Computed values

compound & symmetry & case & functional & remark & result \\
\hline
orthorhombic PtCaP & Pmc21 & (110)-oriented surface, 3.8 Å thick layer & rev-vdW-DF2 & - & VBM depth below vacuum 2.8 eV \\
Ni6AuAg3InSn & P3m1 & - & DFT-PBEsol & - & polycrystalline shear wave velocity 2.126 km s⁻¹; θD from the mean sound velocity 284.9 K \\
monoclinic InBi2Se4I & C2/m & - & evGW@r2SCAN & - & theoretical maximum bandgap in the neighbourhood of the Fermi energy 2.095 eV; theoretical energy of the lowest unoccupied state relative to the highest occupied state 2.095 eV \\
monoclinic Zn2Ag3F8 & C2/m & (110)-oriented surface, 11.1 Å thick layer & DFT-r2SCAN & doubtful: it includes the strain energy of another functional's geometry & surface energy σ 0.3 J m⁻² \\